First-principles data

| crystal | space group | case | method | remark | result | observed |
|---|---|---|---|---|---|---|
| CaZnSi | P63/mmc | neutral Zn vacancy, 24-atom cell | HSEsol | - | electronic density of states near the Fermi level (within about 0.4 eV) 0.169 states/eV per atom | - |
| rhombohedral lanthanum gallate | R3̄c | substitutional hydrogen on the oxygen site (H_O), sublattice concentration 1/18 | PBEsol | - | cell parameter a 5.537 Å; cell parameter along the c axis 13.37 Å; average bond length at the dopant site (2 nearest neighbors) 1.937 Å; change in cell volume per atom 0.913 % | - |
| hafnium lead carbide MAX phase | - | substitutional silicon on the carbon site (Si_C), sublattice concentration 1/8 | r²SCAN+SOC | - | electronic density of states near the Fermi level (within about 0.4 eV) 0.380 states/eV per atom | - |
| trigonal ScKSe₂(112̄0) slab | P3̄m1 | film thickness 13.7 Å | N12-SX | - | calculated smallest direct gap 2.437 eV | - |
| orthorhombic CoNb₂Si₂ | Immm | - | PET-OMat-S (machine-learned potential) | - | G_Hill 128.6 GPa; Hill Young's modulus E_H 318.1 GPa; ν_VRH 0.236; isotropic aggregate V_P 7.308 km s⁻¹; polycrystalline transverse sound velocity 4.293 km s⁻¹; elastic-constant Debye temperature T_D 583.4 K | - |
| orthorhombic CuBSSe | I2₁2₁2₁ | - | AFQMC | - | atomization energy per atom 4.182 eV atom⁻¹ | - |
| hexagonal Pt₃Hf₅ | P6₃/mcm | neutral hafnium interstitial (Hfᵢ), 32-atom supercell, Hf-rich conditions | MS-PBEl | doubtful: it includes the strain energy of another functional's geometry | energy of formation 2.83 eV | - |
| Mn2GeS4 | I41/amd | - | optPBE-vdW | - | electronic density of states near the Fermi level (within about 0.4 eV) 0.676 states/eV per atom; spin polarisation of the electronic states near the Fermi level -44.38 %; maximum site-projected spin moment 1.788 μ_B | Mn2GeS4 (orthorhombic, Pnma): ordered moment = 4.7 μB (for Mn, 4.2 K) |
| monoclinic WTa₂S₅Se | Cm | substitutional tellurium on the sulfur site (Te_S) (site 3 of 3), sublattice concentration 1/20 | rVV10 | - | electronic density of states near the Fermi level (within about 0.4 eV) 0.571 states/eV per atom | - |
| monoclinic Sn₂Mg₂GeO₈ | C2/m | - | r2SCAN | - | direction-averaged hole mass m_h (harmonic mean) 2.787 mₑ | - |
| trigonal HgAsP | P3m1 | - | LDA | - | electronic density of states near the Fermi level (within about 0.2 eV) 0.164 states/eV per atom; mean carrier speed at the Fermi energy 6.424 10⁵ m/s | - |
| hexagonal Bi₂ZnSr₆ | P6̄2m | - | r2SCAN | without LO-TO splitting | maximum zone-center phonon frequency (no LO-TO splitting) 130 cm^-1 | - |
| SrBiO3 | - | (11-20) film, about 12 Å thick (on the ordered crystal's own axes), with Se for the outermost O | PBEsol | - | calculated smallest direct gap 0.936 eV | - |
| tetragonal CsClF | I4/mmm | - | r2SCAN | - | conduction-band effective mass 2.51 mₑ | - |
| tetragonal Mn₂CrSi(110) slab | P4/mmm | film thickness 3.9 Å | WC | doubtful | E_vac − E_F 4.73 eV | - |
| orthorhombic Al₃NiPt₂TiHf₂ | Amm2 | - | r2SCAN | - | K_0 168 GPa | - |
| orthorhombic lanthanum yttrium oxide | Pnma | - | PBEsol | - | ΔH_f -3.59 eV atom⁻¹ | - |
| orthorhombic Ni₃Fe₅B₄ | Amm2 | neutral iron vacancy (V_Fe) (site 4 of 4), 36-site supercell, all Δμ = 0 relative to the elemental phases | r2SCAN | - | energy of formation 1.70 eV | - |
| tetragonal InNbZr₂(110) slab | P4/mmm | film thickness 9.9 Å | HSE12s+SOC | - | E_vac − E_F 4.35 eV | - |
| tetragonal AgY₄La | P4/mmm | - | PBEsol | - | volume per atom 29.0 Å^3/atom | - |
| tetragonal PdRhFe(100) slab | P4/nmm | film thickness 4.0 Å | HSE06 | doubtful | E_vac − E_F 4.16 eV | - |
| hexagonal Mo₃BaSe₃(0001) slab | P6₃/m | film thickness 11.2 Å | r²SCAN+D3(BJ)-ATM | - | electronic density of states near the Fermi level (within about 0.2 eV) 0.506 states/eV per atom | - |
| La3NiCu3 | C2/m | (001) surface, 14.5 Å film | HSE06 | - | electronic density of states near the Fermi level (within about 0.2 eV) 0.611 states/eV per atom | - |
| tetragonal Ti₈N₄O | P4̄m2 | substitutional chlorine on the nitrogen site (Cl_N) (site 2 of 3), sublattice concentration 1/8 | HSE12s | - | electronic density of states near the Fermi level (within about 0.4 eV) 0.454 states/eV per atom | - |